Computed values

compound; space group; system; functional; result
YTlOSe; Pmm2; biaxially strained by +1.6% in the (010) plane; GGA-PBE; "lattice constant a 3.869 Å; lattice constant b 4.562 Å; lattice constant c 6.808 Å; density 5.365 g/cm³; mean distance to the nearest neighbour 2.519 Å; shortest distance from Tl to its first shell of neighbours 2.999 Å"
Ga3AsSb2; I-4m2; biaxially strained by -3% in the (001) plane; GGA-PBEsol; "lattice constant a 4.100 Å; lattice constant c 18.32 Å; density 5.691 g/cm³; mean distance to the nearest neighbour 2.536 Å; shortest distance from Ga to its first shell of neighbours 2.476 Å; longest distance from Ga to its first shell of neighbours 2.600 Å"